tetragonal BaO2 (space group I4/mmm) by DFT-r2SCAN -> bulk modulus K 77 GPa [experiment: bulk modulus 105 GPa]